[HSEsol] SrCaPdGa (Amm2): calculated energy band gap = 0.00 eV
[HISS] Fe3Co2Ni (P3m1) (remark: not the ground state): maximum local spin moment = 3.155 μ_B
[HSE06] Sc6Ru5Ge (Immm), neutral Sc-on-Ru antisite (site 2 of 3), 24-atom cell, from the pure elements (remark: doubtful: it includes the strain energy of another functional's geometry): formation enthalpy = 2.04 eV
[r2SCAN+rVV10] Y2Ni2O5 (P4_2/m): electron effective mass m* = 2.31 m₀